DFT results

| Formula | Case | Theory | Remark | Result |
|---|---|---|---|---|
| gas-phase reaction SiH3(NiPr2) + NH3 → SiH2(NH2)(NiPr2) + H2 | - | CCSD(T)//PBE0-D3(BJ) | not checked against measurements; the barrier from the reactants' complex may be much higher | apparent enthalpy barrier of the single step at 298 K, relative to infinitely separated reactants 159.0 kJ mol⁻¹ |
| gas-phase reaction Ti(iPr)(OMe)3 → TiH(OMe)3 + propene | - | r²SCAN-D4//PBE0-D3(BJ) | not checked against measurements | enthalpy of activation, ΔH‡, at T = 298 K for one step 137.7 kJ mol⁻¹ |
| gas-phase reaction VOCl3 + H2O → VOCl2(OH) + HCl | - | ωB97M(2)//PBE0-D3(BJ) | not checked against measurements; the barrier from the reactants' complex may be much higher | apparent enthalpy barrier of the single step at 298 K, relative to infinitely separated reactants 61.1 kJ mol⁻¹ |
| gas-phase reaction Al(CH3CH(CH2)CH3)2F → AlH(CH3CH(CH2)CH3)F + CH3C(CH2)CH3 | - | RPBE//PBE0-D3(BJ) | the same calculation in ωB97M-V missed its lab check on main-group barriers | ΔH‡ at 298 K for one step 101.6 kJ mol⁻¹ |
| gas-phase reaction MoEt6 + NH3 → MoEt5(NH2) + C2H6 | - | r²SCAN-D4//PBE0-D3(BJ) | not checked against measurements; the barrier from the reactants' complex may be much higher | apparent enthalpy barrier of the single step at 298 K, relative to infinitely separated reactants 87.0 kJ mol⁻¹ |
| gas-phase abstraction pathway from RhCl(CO)₂ + CH₃ to Rh(CO)₂ + CH₃Cl | - | PBE0-D3(BJ)//ωB97X-D3(BJ) | the same calculation in ωB97M-V missed its lab check on activation energies | ΔH‡(298 K) relative to separated reactants on the doublet surface 23.7 kJ mol⁻¹ |
| gas-phase reaction Al(iPr-amd)(CH3)2 → Al(CH3CH(CH2)NC(CH3)NCH(CH3)CH3)(CH3) + CH4 | iPr-amd: N,N'-diisopropylacetamidinate | rev-vdW-DF2//PBE0-D3(BJ) | the same calculation in ωB97M-V missed its lab check on main-group barriers | ΔH‡ at 298 K for one step 255.5 kJ mol⁻¹ |
| the gas-phase reaction ZrCl3(NHiPr) → ZrCl3(NH2) + propene | - | CCSD(T)//PBE0-D3(BJ) | not checked against measurements | enthalpy of activation, ΔH‡, at T = 298 K for one step 286.7 kJ mol⁻¹ |
| gas-phase abstraction Ru(CH2CHCHCH2)(PhEt) + CH3 → Ru(cyclo[C(CHCH3)CHCHCHCHCH])(CH2CHCHCH2) + CH4 | PhEt: ethylbenzene | PW6B95-D3(BJ)//ωB97X-D3(BJ) | the same calculation in ωB97M-V missed its lab check on activation energies | ΔH‡(298 K) relative to separated reactants on the doublet surface 27.0 kJ mol⁻¹ |
| gas-phase reaction BH2(NiPr2) → BH3 + iPrN=CMe2 | - | PBE0-D3(BJ) | not checked against measurements; the saddle lies below the separated products | enthalpy of activation, ΔH‡, at T = 298 K for one step 181.3 kJ mol⁻¹; ΔS^‡ for one step at 298 K, 1 bar 4 J/(mol K) |
| vapor-phase ligand metathesis of NbF₅ with SiH₂I₂ giving NbF₄I and SiH₂FI | - | CCSD(T)//ωB97X-D3(BJ) | not checked against measurements; its basis overbinds saddles with such heavy atoms, so the barrier is probably too low | enthalpy of activation at 298 K (singlet pathway, from separated reactants) 43.1 kJ mol⁻¹ |
| the gas-phase reaction SiH3(NiPr2) + H2O → SiH2(NiPr2)(OH) + H2 | - | CCSD(T)//PBE0-D3(BJ) | not checked against measurements; the barrier from the reactants' complex may be much higher | apparent enthalpy barrier of the single step at 298 K, relative to infinitely separated reactants 139.7 kJ mol⁻¹ |
| gas-phase reaction PdCp(allyl) + H2 → Pd(allyl)H + CpH | - | r²SCAN-D4//PBE0-D3(BJ) | not checked against measurements; the saddle lies below the separated products; oxidative addition wasn't searched | apparent enthalpy barrier of the single step at 298 K, relative to infinitely separated reactants 82.0 kJ mol⁻¹ |
| gas-phase reaction CHF3 → CF2 + HF | - | PBE0-D3(BJ) | the same calculation in ωB97M-V missed its lab check on main-group barriers | ΔH‡ at 298 K for one step 297.5 kJ mol⁻¹; activation entropy ΔS‡ at 298 K, 1 bar, one step 22 J/(mol K) |
| the gas-phase reaction InH2(SiMe3) → InH + SiHMe3 | - | ωB97M-V//PBE0-D3(BJ) | not checked against measurements | enthalpy of activation, ΔH‡, at T = 298 K for one step 126.7 kJ mol⁻¹; Δ‡G (one step, 298 K, 1 bar) 134 kJ mol⁻¹; Δ‡G (one step, 500 K, 1 bar) 139 kJ mol⁻¹; Δ‡G (one step, 700 K, 1 bar) 145 kJ mol⁻¹ |
| protonolysis reaction TiCl₄(g) + N₂H₄(g) → Ti(NH₂NH)Cl₃(g) + HCl(g) | - | PBE0-D3(BJ)//ωB97X-D3(BJ) | the same calculation in ωB97M-V missed its lab check on activation energies; the saddle lies below the separated products | enthalpy of activation at 298 K (singlet pathway, from separated reactants) -1.1 kJ mol⁻¹ |
| gas-phase reaction Co(tmeda)Cl2 → Co(CH3N(CH2)CH2CH2N(CH3)CH3)Cl + HCl | tmeda: tetramethylethylenediamine | r²SCAN+rVV10//ωB97M-V | the same calculation in ωB97M-V missed its lab check on main-group barriers; the saddle lies below the separated products; a bond opens before this saddle, over an unknown barrier | ΔH‡ at 298 K for one step 211.6 kJ mol⁻¹ |
| gas-phase reaction Hf(CH3O)3Cp + cyclo[NHSiH2NHSiH2] → Hf(NHSiH2NHSiH2(cyclo[CHCHCHCHCH]))(CH3O)3 | second reactant: a molecular model of a silazane ring of two Si; surface modeled: silicon nitride | r²SCAN-D4//ωB97X-D3(BJ) | not checked against measurements; another of the model's groups binds in the highest saddle, which may lie too low; a structure keeps a stray imaginary mode | enthalpy of activation at 298 K (singlet pathway, from separated reactants) 50.5 kJ mol⁻¹ |
| gas-phase protolysis Rh(C2H4)2Cp + HCl → Rh(C2H4)2Cl + CpH | - | ωB97M-V//ωB97X-D3(BJ) | this method missed its lab check on activation energies; a lower saddle may exist | enthalpy of activation at 298 K (singlet pathway, from separated reactants) 101.8 kJ mol⁻¹ |
| gas-phase reaction SiCl3OC(CH3)(CHC(CH3)(O)) → CH3C(O)CHCCH2 + SiCl3OH | - | r²SCAN+rVV10//PBE0-D3(BJ) | the same calculation in ωB97M-V missed its lab check on main-group barriers | ΔH‡ at 298 K for one step 298.5 kJ mol⁻¹ |
| gas-phase abstraction Cu(iPr-amd) + OH → Cu(CH3CH(CH2)NC(CH3)NCH(CH3)CH3) + H2O | iPr-amd: N,N'-diisopropylacetamidinate | PBE0-D3(BJ)//ωB97X-D3(BJ) | the same calculation in ωB97M-V missed its lab check on activation energies | ΔH‡(298 K) relative to separated reactants on the doublet surface -101.8 kJ mol⁻¹ |
| gas-phase oxidative addition Rh(C2H4)(acac) + NH3 → RhH(C2H4)(acac)(NH2) | acac: acetylacetonate | ωB97M-V//ωB97X-D3(BJ) | this method missed its lab check on activation energies | enthalpy of activation at 298 K (singlet pathway, from separated reactants) 9.4 kJ mol⁻¹ |
| gas-phase abstraction Ni(tmeda)Cl2 + H → Ni(CH3N(CH2)CH2CH2N(CH3)CH3)Cl2 + H2 | tmeda: tetramethylethylenediamine | PW6B95-D3(BJ)//ωB97X-D3(BJ) | the same calculation in ωB97M-V missed its lab check on activation energies; spin-contaminated | ΔH‡(298 K) relative to separated reactants on the doublet surface 41.3 kJ mol⁻¹ |
| vapor-phase ligand metathesis of MoOCl₄ with Al(C₂H₅)₃ giving MoO(C₂H₅)Cl₃ and Al(C₂H₅)₂Cl | - | PW6B95-D3(BJ)//ωB97X-D3(BJ) | not checked against measurements | enthalpy of activation at 298 K (singlet pathway, from separated reactants) -45.1 kJ mol⁻¹ |